SrB12H12 (P31c)
functional: r2SCAN
ε∞: 2.95
lattice contribution to the permittivity ε_latt: 1.76
n: 1.72
refractive index anisotropy (Δn): 0.009
sub-bandgap reflectance: 0.070
electronic polarisability: 23.0 Å³ per formula unit

CuP2O6 (C2/c)
functional: r2SCAN and HSE06
ε∞: 2.70
lattice contribution to the permittivity ε_latt: 2.94
n: 1.64
refractive index anisotropy (Δn): 0.069
sub-bandgap reflectance: 0.059
electronic polarisability: 9.27 Å³ per formula unit

Bi3ScMo2O12 (C2/c)
functional: r2SCAN
ε∞: 5.08
lattice contribution to the permittivity ε_latt: 20.0
n: 2.25
refractive index anisotropy (Δn): 0.070
sub-bandgap reflectance: 0.149
electronic polarisability: 35.0 Å³ per formula unit

CuMg(SeO4)2 (P2_1/c)
functional: HSE06
ε∞: 2.97
n: 1.72
refractive index anisotropy (Δn): 0.069
sub-bandgap reflectance: 0.071
electronic polarisability: 14.3 Å³ per formula unit

Ba2MnTiO6 (R-3m)
functional: HSE06
ε∞: 5.31
n: 2.30
refractive index anisotropy (Δn): 0.147
sub-bandgap reflectance: 0.156
electronic polarisability: 18.4 Å³ per formula unit

RbGaH2 (Pnma)
functional: r2SCAN
ε∞: 4.76
lattice contribution to the permittivity ε_latt: 3.02
n: 2.18
refractive index anisotropy (Δn): 0.897
sub-bandgap reflectance: 0.138
electronic polarisability: 10.5 Å³ per formula unit

C3H11NO7P2Zn (P-1)
functional: r2SCAN and r2SCAN+rVV10
ε∞: 2.57
lattice contribution to the permittivity ε_latt: 2.78
n: 1.60
refractive index anisotropy (Δn): 0.052
sub-bandgap reflectance: 0.054
electronic polarisability: 18.2 Å³ per formula unit

CuAsO2 (C2)
functional: HSE06
ε∞: 4.07
n: 2.02
refractive index anisotropy (Δn): 0.143
sub-bandgap reflectance: 0.114
electronic polarisability: 7.09 Å³ per formula unit

LaNb7O19 (P321)
functional: HSE06
ε∞: 5.29
n: 2.30
refractive index anisotropy (Δn): 0.037
sub-bandgap reflectance: 0.155
electronic polarisability: 47.9 Å³ per formula unit

Cs3FeBr5 (I4/mcm)
functional: r2SCAN+U+rVV10 and HSE06
ε∞: 2.88
lattice contribution to the permittivity ε_latt: 3.18
n: 1.70
refractive index anisotropy (Δn): 0.019
sub-bandgap reflectance: 0.067
electronic polarisability: 31.5 Å³ per formula unit

Mg3Fe3(PO4)4 (P1)
functional: HSE06
ε∞: 2.59
n: 1.61
refractive index anisotropy (Δn): 0.043
sub-bandgap reflectance: 0.054
electronic polarisability: 26.8 Å³ per formula unit

c-Si
functional: HSE06
ε∞: 11.2
n: 3.34
refractive index anisotropy (Δn): 0.000
sub-bandgap reflectance: 0.291
electronic polarisability: 3.72 Å³ per formula unit
experiment: electronic permittivity = 11.7 (diamond, 300 K), refractive index = 3.42 (infrared)

orthorhombic perovskite CaZrS3
functional: HSE06
ε∞: 7.48
n: 2.74
refractive index anisotropy (Δn): 0.097
sub-bandgap reflectance: 0.216
electronic polarisability: 18.2 Å³ per formula unit

Sc3TaO7 (Cmcm)
functional: r2SCAN
remark: has imaginary modes
ε∞: 4.85
n: 2.20
refractive index anisotropy (Δn): 0.078
sub-bandgap reflectance: 0.141
electronic polarisability: 16.9 Å³ per formula unit
highest polar LO phonon frequency: 802 cm^-1

PbZrO4 (I4_1/a)
functional: r2SCAN
ε∞: 6.04
n: 2.46
refractive index anisotropy (Δn): 0.219
sub-bandgap reflectance: 0.178
electronic polarisability: 10.9 Å³ per formula unit
highest polar LO phonon frequency: 657 cm^-1

MgTaVO6 (P4_2nm)
functional: HSE06
ε∞: 5.93
n: 2.44
refractive index anisotropy (Δn): 0.063
sub-bandgap reflectance: 0.175
electronic polarisability: 14.2 Å³ per formula unit

RbBeF3 (P2_12_12_1)
functional: r2SCAN
ε∞: 1.85
n: 1.36
refractive index anisotropy (Δn): 0.005
sub-bandgap reflectance: 0.023
electronic polarisability: 4.25 Å³ per formula unit
highest polar LO phonon frequency: 1016 cm^-1
experiment: RbBeF3 (phase not stated): refractive index = 1.338 (at 589 nm)

Ca5Ga6O14 (Cmc2_1)
functional: HSE06
ε∞: 3.08
n: 1.75
refractive index anisotropy (Δn): 0.004
sub-bandgap reflectance: 0.075
electronic polarisability: 33.1 Å³ per formula unit

CsCOF3 (P2_1/c)
functional: HSE06
ε∞: 1.95
n: 1.40
refractive index anisotropy (Δn): 0.016
sub-bandgap reflectance: 0.027
electronic polarisability: 6.26 Å³ per formula unit

K2NaGaAs2 (Ibam)
functional: HSE06
ε∞: 6.35
n: 2.52
refractive index anisotropy (Δn): 0.416
sub-bandgap reflectance: 0.186
electronic polarisability: 24.6 Å³ per formula unit

tetragonal Rb2KInF6
functional: r2SCAN
remark: has imaginary modes
ε∞: 2.03
lattice contribution to the permittivity ε_latt: 5.66
n: 1.43
refractive index anisotropy (Δn): 0.008
sub-bandgap reflectance: 0.031
electronic polarisability: 11.4 Å³ per formula unit

Ag4SiS4 (C2)
functional: r2SCAN
remark: has imaginary modes
ε∞: 7.36
n: 2.71
refractive index anisotropy (Δn): 0.319
sub-bandgap reflectance: 0.213
electronic polarisability: 30.1 Å³ per formula unit
highest polar LO phonon frequency: 514 cm^-1

PuH2CP2O6 (C2/m)
functional: r2SCAN and HSE06
ε∞: 3.27
lattice contribution to the permittivity ε_latt: 4.92
n: 1.81
refractive index anisotropy (Δn): 0.146
sub-bandgap reflectance: 0.083
electronic polarisability: 14.4 Å³ per formula unit

DyAl3(BO3)4 (R32)
functional: HSE06
ε∞: 3.02
n: 1.74
refractive index anisotropy (Δn): 0.073
sub-bandgap reflectance: 0.073
electronic polarisability: 17.2 Å³ per formula unit